reaction MoI₄* → MoI₃* + I* on Si-terminated tetragonal MoSi₂(112) precovered with 4.0 N(CH₃)₂ per nm², in-plane cell area 1.24 nm² | harmonic transition-state theory on RPBE//rev-vdW-DF2 (remark: it may split as it lands; the saddle has no imaginary mode on a rigid slab; the layer rearranges into a higher form than its reference, and a lower one may exist; may be too fast, as any rise to the separated fragments isn't counted; the reactant is unbound in this method, so this means little) | log10 of the forward rate constant in s⁻¹ (200 °C): -5.1 | log10 of the forward rate constant in s⁻¹ (300 °C): -2.2 | log10 of the forward rate constant in s⁻¹ (400 °C): -0.1
orthorhombic YF₃, C incorporated on the Y sublattice | hybrid DFT (HSE06) (remark: the host's gap may be too narrow; this method missed its lab check) | transition level above valence band (+1/-1): 5.22 eV | transition level below conduction band (+1/-1): 5.01 eV | transition level above valence band (-1/-2): 6.29 eV | transition level below conduction band (-1/-2): 3.94 eV | transition level above valence band (-2/-3): 7.06 eV | transition level below conduction band (-2/-3): 3.17 eV
amorphous Ga₂O₃, Ga atom (bonded to 4 O; 3.63 Å from the defect) at interstitial H (charge -1; as a hydroxyl; nearest metals Ga at 2.4 Å, Ga at 2.5 Å, Ga at 2.7 Å, Ga at 2.9 Å and Ga at 3.2 Å) | LAK on r²SCAN geometries (remark: such values missed their lab check; a learned potential made the glass; metals trap two of the electrons; includes a lasting rearrangement of the glass) | quadrupole coupling C_Q of ⁷¹Ga: 7.7 MHz
OH-terminated α-cristobalite SiO₂(101) with 4.9 single Si-OH groups per nm², band of the O-H stretch of weakly hydrogen-bonded OH bonded to Si (the lower in wavenumber of 2 such; one mode per cell) at the reacting site before the step Hf-O-H* + TiCl4 → Hf-O-TiCl3* + HCl (earlier: HfCl4 binds at O-H and loses Cl as HCl, then H2O replaces the grafted group's Cl with OH, releasing HCl (three times)), in-plane cell area of 1.6 nm² | DFT (PBEsol) (remark: not checked against measurements; rough, from few k-points) | infrared intensity (per cell, summed over both in-plane directions): 520 km/mol
wurtzite ZnO:Ti with 4.17% cation-site substitution and 4.17% of cation sites vacant for charge compensation, fully relaxed, one Zn₄₄Ti₂O₄₈ SQS, lowest unconstrained polarization switching pathway found for 48 f.u. | DFT (r2SCAN) (remark: not checked against measurements) | switching barrier: 40.5 meV per formula unit
atomic H adsorbed on Al/Co-terminated CoAl(110) precovered with 4.4 O per nm², 0.91 nm² cell | RPBE//rev-vdW-DF2 (remark: the same calculation in rev-vdW-DF2 missed its lab check on clean surfaces; the layer rearranges into a lower form than its reference) | formation energy (against H2(g)): -0.62 eV | change in adsorption energy from the clean surface (positive if weaker): -0.02 eV
rutile SnO₂(110) bearing terminal and bridging OH at 4.7 and 4.7 nm⁻² respectively, Si atom (in Cl5Si2; bonded to 2 Cl and Si, and to O of the surface) of the adsorbed product of the step O-H* + Si2Cl6 → O-Si(SiCl3)Cl2* + HCl (SiCl3 = trichlorosilyl), surface coverage 0.78 nm⁻² | r²SCAN ΔSCF on r²SCAN+rVV10 geometries (remark: not checked against measurements; the product may have lower forms) | core-level Si 2p3/2 binding-energy shift (relative to Si bonded to 3 Cl and Si in gaseous Si2Cl6): -1.75 eV | initial-state part of the Si 2p3/2 shift (relative to Si bonded to 3 Cl and Si in gaseous Si2Cl6): -0.92 eV | final-state (screening) part of the Si 2p3/2 shift (relative to Si bonded to 3 Cl and Si in gaseous Si2Cl6): -0.83 eV
Ru(acac)2(CO)₂* → Ru(acac)(CO)₂* + acac* step on Ru(0001) with 7.5 O per 100 Å² preadsorbed, 1.59 nm² cell, acac: acetylacetonate | rev-vdW-DF2 (remark: this method missed its lab check on clean surfaces' barriers; any barrier to entering the layer is left out; only an estimate, as no saddle converged) | energy of the transition state relative to the gas-phase reactant: -1.08 eV